DFT results

[DFT-PBE] Cu₄CsS₃ (P4/mmm, tetragonal), (1 0 2) surface plane: surface energy σ = 0.1 J/m^2
[DFT-r2SCAN] NbAs2 (C2/m), (20-1) surface: vacuum work function = 5.0 eV
[r2SCAN+rVV10] TlRb₃As₂ (Ibam, orthorhombic): crystallographic density D_x = 4.59 g/cc, E_coh per atom = 2.28 eV/atom
[DFT-PBE] LiMgHf2Si2 (P-4m2): magnetic moment per atom = 0.0 μB per atom
[r2SCAN+rVV10] WTe2 (P63/mmc), (0001) surface: CBM depth below vacuum (semi-local functional) = 3.86 eV, VBM depth below vacuum (semi-local functional) = 4.59 eV
[DFT-PBE] CsOsSn4 (I4/mcm): cell volume per atom = 33 Å³ per atom
[DFT-r2SCAN] EuLi₂S₂ (P3̄m1, trigonal) (remark: the magnetic order is undecided): magnetic moment per atom = 1.4 μB per atom
[r2SCAN] WSe₂ containing 10^20.3 Nb atoms/cm³, grown at 1100 °C and anion richness 0.7 (0 = anion-poor, 1 = anion-rich) (remark: an upper limit): common logarithm of the compensating charge per cubic centimetre = 12